DFT results

Crystal  Symmetry  Case  Theory  Volume per atom [Å³/atom]
Mo3VSe4Te4  #8  uniaxially strained by +1% along [100]  r2SCAN+rVV10  23.3